First-principles data

ZnCs2GeS4 (space group #70)
functional: r2SCAN+rVV10 shifted to the HSE06 gap
n(0): 1.99
optical dielectric constant: 3.95
RI at 589 nm: 2.04
zero-frequency electronic birefringence Δn(0): 0.109
optical anisotropy Δn (589 nm): 0.119
Abbe's number: 24

Ag$_2$CuZnCl$_6$ (space group P1)
functional: r2SCAN shifted to the HSE06 gap
n(0): 2.08
optical dielectric constant: 4.32
RI at 589 nm: 1.94
zero-frequency electronic birefringence Δn(0): 0.264
optical anisotropy Δn (589 nm): 0.862
direct absorption edge (α = 1 μm⁻¹): 1.69 eV

gamma-MnS (space group P63mc)
functional: r2SCAN shifted to the HSE06 gap
n(0): 2.26
optical dielectric constant: 5.11
RI at 589 nm: 2.36
zero-frequency electronic birefringence Δn(0): 0.026
optical anisotropy Δn (589 nm): 0.033
Abbe's number: 17
experimental value: refractive index 2.45 (wurtzite, at 589 nm, average over directions), electronic permittivity 6 (γ)

Sr2SiSe2S2 (space group P21/m)
functional: r2SCAN+rVV10 shifted to the HSE06 gap
n(0): 2.25
optical dielectric constant: 5.04
RI at 589 nm: 2.34
zero-frequency electronic birefringence Δn(0): 0.085
optical anisotropy Δn (589 nm): 0.099
Abbe's number: 19

olivine-type Mg$_2$GeS$_4$
functional: r2SCAN shifted to the HSE06 gap
n(0): 2.23
optical dielectric constant: 4.99
RI at 589 nm: 2.32
zero-frequency electronic birefringence Δn(0): 0.108
optical anisotropy Δn (589 nm): 0.124
Abbe's number: 21

Li$_5$Mn$_3$O$_8$ (space group P1)
functional: r2SCAN+U shifted to the HSE06 gap
n(0): 2.17
optical dielectric constant: 4.70
RI at 589 nm: 2.26
zero-frequency electronic birefringence Δn(0): 0.190
optical anisotropy Δn (589 nm): 0.216
direct absorption edge (α = 1 μm⁻¹): 2.88 eV

AlK2Cl4F (space group #123)
functional: r2SCAN+rVV10 shifted to the HSE06 gap
n(0): 1.59
optical dielectric constant: 2.54
RI at 589 nm: 1.61
zero-frequency electronic birefringence Δn(0): 0.053
optical anisotropy Δn (589 nm): 0.056
Abbe's number: 59

K$_3$InSb$_2$ (space group Ibam)
functional: r2SCAN+rVV10 shifted to the HSE06 gap
n(0): 2.76
optical dielectric constant: 7.60
RI at 589 nm: 3.19
zero-frequency electronic birefringence Δn(0): 0.169
optical anisotropy Δn (589 nm): 0.530
direct absorption edge (α = 1 μm⁻¹): 1.51 eV

YbTaO4 (space group C2/c)
functional: r2SCAN shifted to the HSE06 gap
n(0): 1.95
optical dielectric constant: 3.78
RI at 589 nm: 1.97
zero-frequency electronic birefringence Δn(0): 0.068
optical anisotropy Δn (589 nm): 0.071
Abbe's number: 60

Cs$_2$CaYbBi$_2$ (space group P$\bar{4}$m2)
functional: r2SCAN+rVV10 shifted to the HSE06 gap
n(0): 2.46
optical dielectric constant: 6.05
RI at 589 nm: 2.63
zero-frequency electronic birefringence Δn(0): 0.030
optical anisotropy Δn (589 nm): 0.065
direct absorption edge (α = 1 μm⁻¹): 1.75 eV

Sr$_6$SnO$_8$ (space group Fm$\bar{3}$m)
functional: r2SCAN shifted to the HSE06 gap
n(0): 1.79
optical dielectric constant: 3.21
RI at 589 nm: 1.82
Abbe's number: 34
direct absorption edge (α = 1 μm⁻¹): 4.06 eV
calculated optical absorption onset relative to E$_g$: 0.10 eV

Rb3Sm2TbTe6 (space group C2/m)
functional: r2SCAN+rVV10 shifted to the HSE06 gap
n(0): 2.48
optical dielectric constant: 6.15
RI at 589 nm: 2.79
zero-frequency electronic birefringence Δn(0): 0.163
optical anisotropy Δn (589 nm): 0.302
direct absorption edge (α = 1 μm⁻¹): 2.76 eV

BaCaBiBr (space group R$\bar{3}$m)
functional: r2SCAN+rVV10 shifted to the HSE06 gap
n(0): 2.44
optical dielectric constant: 5.95
RI at 589 nm: 2.79
zero-frequency electronic birefringence Δn(0): 0.034
optical anisotropy Δn (589 nm): 0.106
direct absorption edge (α = 1 μm⁻¹): 2.59 eV

Sr3VN3 (space group P63/m)
functional: r2SCAN shifted to the HSE06 gap
n(0): 2.54
optical dielectric constant: 6.47
RI at 589 nm: 2.55
zero-frequency electronic birefringence Δn(0): 0.444
optical anisotropy Δn (589 nm): 0.396
direct absorption edge (α = 1 μm⁻¹): 1.63 eV

Ba2ZnHfSe5 (space group Cmc21)
functional: r2SCAN+rVV10 shifted to the HSE06 gap
n(0): 2.57
optical dielectric constant: 6.63
RI at 589 nm: 2.80
zero-frequency electronic birefringence Δn(0): 0.167
optical anisotropy Δn (589 nm): 0.211
direct absorption edge (α = 1 μm⁻¹): 1.89 eV

AlPoCl (space group Pnnm)
functional: r2SCAN+rVV10 shifted to the HSE06 gap
n(0): 2.37
optical dielectric constant: 5.60
RI at 589 nm: 2.53
zero-frequency electronic birefringence Δn(0): 0.276
optical anisotropy Δn (589 nm): 0.401
Abbe's number: 10

IrP$_2$ (space group P2$_1$/c)
functional: r2SCAN shifted to the HSE06 gap
n(0): 3.72
optical dielectric constant: 13.8
RI at 589 nm: 4.44
zero-frequency electronic birefringence Δn(0): 0.133
optical anisotropy Δn (589 nm): 0.489
direct absorption edge (α = 1 μm⁻¹): 2.12 eV

NaH5P2O6 (space group Cc)
functional: r2SCAN shifted to the HSE06 gap
n(0): 1.54
optical dielectric constant: 2.38
RI at 589 nm: 1.55
zero-frequency electronic birefringence Δn(0): 0.013
optical anisotropy Δn (589 nm): 0.014
Abbe's number: 74

CaSb$_3$O$_4$Br$_3$ (space group I4mm)
functional: r2SCAN+rVV10 shifted to the HSE06 gap
n(0): 2.41
optical dielectric constant: 5.82
RI at 589 nm: 2.57
zero-frequency electronic birefringence Δn(0): 0.190
optical anisotropy Δn (589 nm): 0.189
direct absorption edge (α = 1 μm⁻¹): 2.31 eV

CdCo$_4$O$_8$ (space group C2/m)
functional: r2SCAN+U shifted to the HSE06 gap
n(0): 2.47
optical dielectric constant: 6.09
RI at 589 nm: 2.71
zero-frequency electronic birefringence Δn(0): 0.403
optical anisotropy Δn (589 nm): 0.561
direct absorption edge (α = 1 μm⁻¹): 2.47 eV

AgScTe$_2$ (space group R3m)
functional: r2SCAN+rVV10 shifted to the HSE06 gap
n(0): 3.10
optical dielectric constant: 9.59
RI at 589 nm: 4.17
zero-frequency electronic birefringence Δn(0): 0.046
optical anisotropy Δn (589 nm): 0.005
direct absorption edge (α = 1 μm⁻¹): 1.82 eV

BaGdAgSe$_2$S (space group Cmcm)
functional: r2SCAN+rVV10 shifted to the HSE06 gap
n(0): 2.54
optical dielectric constant: 6.47
RI at 589 nm: 2.73
zero-frequency electronic birefringence Δn(0): 0.056
optical anisotropy Δn (589 nm): 0.075
direct absorption edge (α = 1 μm⁻¹): 2.70 eV

KBiMgBr$_6$ (space group P312)
functional: r2SCAN shifted to the HSE06 gap + SOC
n(0): 2.00
optical dielectric constant: 3.99
RI at 589 nm: 2.12
zero-frequency electronic birefringence Δn(0): 0.062
optical anisotropy Δn (589 nm): 0.080
Abbe's number: 9.3

RuTa2O7F (space group Cmmm)
functional: r2SCAN shifted to the HSE06 gap
n(0): 2.60
optical dielectric constant: 6.74
RI at 589 nm: 3.09
zero-frequency electronic birefringence Δn(0): 0.960
optical anisotropy Δn (589 nm): 1.835
direct absorption edge (α = 1 μm⁻¹): 2.52 eV